PdCo<sub>3</sub>Fe<sub>4</sub> (space group I4/mmm, tetragonal) by DFT-PBEsol → magnetic moment 2.0 μB per atom
NaHSe (space group P2<sub>1</sub>/m, monoclinic) by BEEF-vdW → polycrystalline shear modulus in the Voigt-Reuss-Hill approximation 8.38 GPa, Hill-averaged Young's modulus 21.83 GPa, isotropic Poisson ratio (VRH) 0.303, longitudinal wave velocity of the polycrystalline aggregate 3.237 km s⁻¹, isotropic aggregate V<sub>S</sub> 1.722 km s⁻¹